First-principles data

| Crystal | Symmetry | System | experiment | Method | Remark | Result |
|---|---|---|---|---|---|---|
| CaNbGa4S | P4/nmm | - | - | r2SCAN | - | bulk elastic modulus 65 GPa |
| MnReO5 | I-4 | - | - | r2SCAN | - | bulk elastic modulus 20 GPa |
| AgO$_{40}$Sc$_{15}$Se$_{8}$ | P1 | - | - | r2SCAN | - | E$_{f}$ -2.58 eV per atom |
| Pt$_{5}$SbSi | P4/mmm | - | - | r2SCAN | - | net magnetic moment μ 0.00 μB/atom |
| K2NiF4-type barium orthostannate | - | - | - | r2SCAN | - | elongation of the crystal's equilibrium form 1; Wulff shape flatness 1.6; fraction of the Wulff shape covered by the predominant {hkl} family 46 %; Wulff-shape surface energy Σγ_hkl A$_{hkl}$/ΣA_hkl 0.80 J/m^2; E$_{f}$ of a 5 nm nanoparticle -2.495 eV per atom; sphericity (Wulff construction) 0.85 |
| N$_{2}$NaNb | R32 | He in an interstitial position | - | r2SCAN | - | E$_{b}$ of one added He atom -0.06 eV; relaxation volume Ω$_{rel}$ of an interstitial helium atom 1.0 Å3; ΔM$_{tot}$ of the cell on adding one He atom 0.00 Bohr magnetons |
| Ca$_{6}$Lu$_{2}$O$_{9}$ (0001) surface | P$\bar{3}$m1 | - | - | the study of adsorption in HSE06+D4 (starting from r²SCAN's structures) | - | F adsorption energy (HSE06+D4) 2.29 eV |
| CoTc$_{3}$ | Pmmn | - | - | r2SCAN | - | largest local moment 1.05 Bohr magnetons; saturation magnetization 0.00 T; magnitude of the spin polarisation P at the Fermi energy 0.00 %; E(lowest non-FM order) − E(FM) -7 meV per magnetic atom |
| K4Ti9Sb6Te6 | R-3m | - | - | r²SCAN+rVV10 | the magnetic order is undecided | net magnetic moment μ 0.04 μB/atom |
| Co$_{2}$CuIrTe$_{6}$ | P$\bar{3}$1m | - | - | r2SCAN | - | volume 22.0 Å³ per atom |
| Ni$_{2}$P$_{2}$Sc | I4/mmm | H in an interstitial position | - | r2SCAN | - | E$_{b}$ of one added H atom -1.35 eV; relaxation volume Ω$_{rel}$ of an interstitial hydrogen atom 3.9 Å3; ΔM$_{tot}$ of the cell on adding one H atom 0.00 Bohr magnetons |
| Co$_{4}$Ga$_{3}$LiNi$_{4}$O$_{16}$ | C2 | - | - | r2SCAN | - | calculated band-gap energy 0.09 eV |
| N$_{2}$NiSe$_{2}$Zr$_{2}$ (0001) surface | R$\bar{3}$m | - | - | r2SCAN | - | surface energy σ 0.90 J/m^2 |
| PrSmAl2O6 | R32 | - | - | r2SCAN | - | volume 10.6 Å³ per atom |
| LaCdAsSe | P3m1 | (01-13) surface | - | r²SCAN+rVV10 | - | surface energy σ 0.63 J/m^2 |
| Ge$_{3}$La$_{5}$ (10$\bar{1}$0) surface | P6$_{3}$/mcm | - | - | r2SCAN | - | surface energy σ 0.90 J/m^2 |
| Ni$_{3}$O$_{20}$Ta$_{7}$ | Cmm2 | neutral O-site vacancy, at the O-rich extreme | - | r2SCAN | - | formation enthalpy 4.32 eV |
| Zr₇RhInAl | No. 123 | - | - | r2SCAN | - | crystal density 6.96 g/cm^3; signed distance to the hull of all other phases (positive above) 44 meV per atom; cohesive energy 5.49 eV per atom; DOS at E$_{F}$ 0.75 per eV per atom |
| F$_{15}$LiTa$_{2}$Zn$_{2}$ | P3c1 | - | - | r2SCAN | - | calculated band-gap energy 5.56 eV |
| Li2O | P42/mnm | - | Li2O (Fm-3m): density 2013 kg/m³ (298 K); Li2O (cubic, Fm-3m): cohesive energy 4.0355 eV per atom (0 K) | r2SCAN | - | crystal density 1.77 g/cm^3; signed distance to the hull of all other phases (positive above) 73 meV per atom; cohesive energy 3.91 eV per atom |
| Cu$_{3}$Ga$_{3}$P$_{8}$S$_{4}$Si$_{5}$ | P1 | - | - | HSE06 | - | volume 18.9 Å³ per atom |
| Co$_{2}$Hf$_{2}$Hg$_{2}$Ti | I4/mmm | - | - | r2SCAN | - | crystal density 12.66 g/cm^3; signed distance to the hull of all other phases (positive above) 54 meV per atom; cohesive energy 4.19 eV per atom; DOS at E$_{F}$ 0.43 per eV per atom |
| Mg$_{2}$O$_{3}$Ti | P$\bar{6}$m2 | - | - | r²SCANh | - | E$_{f}$ -2.85 eV per atom |
| AgCaInTl | P2$_{1}$/m | - | - | r2SCAN | - | modulus of rigidity 19 GPa; tensile modulus 49 GPa |
| Cu$_{3}$In$_{3}$Ni$_{2}$Pd$_{4}$ | P4/mmm | - | - | r2SCAN | the magnetic order is undecided | net magnetic moment μ 0.00 μB/atom |
| (111)-oriented PrRu₂B₂ surface | No. 70 | - | - | r2SCAN | - | E$_{vac}$ − E$_{F}$ 3.00 eV |
| Ba$_{4}$O$_{5}$Y$_{2}$ | P4/mmm | - | - | r²SCAN+rVV10 | - | crystal density 4.48 g/cm^3; cohesive energy 5.69 eV per atom; DOS at E$_{F}$ 0.174 per eV per atom |
| BaCaCdGa$_{2}$GeO$_{8}$ | Pc | - | - | r2SCAN | - | net magnetic moment μ 0.00 μB/atom |
| HfNi$_{4}$Si$_{2}$ (111) surface | P4$_{2}$/mnm | nonmagnetic calculation | - | r2SCAN | - | surface energy σ 2.35 J/m^2 |
| Al8B4C3 | R-3c | (11-23) surface | - | r2SCAN | may be polar | surface energy σ 1.74 J/m^2 |
| BeN$_{2}$W | P6$_{3}$mc | - | - | r²SCAN+rVV10 | - | calculated band-gap energy 1.38 eV |
| diplatinum silicide | I4/mmm | B in an interstitial position | - | r2SCAN | - | E$_{b}$ of one added B atom -2.62 eV; relaxation volume Ω$_{rel}$ of an interstitial boron atom 19.0 Å3; ΔM$_{tot}$ of the cell on adding one B atom 0.00 Bohr magnetons |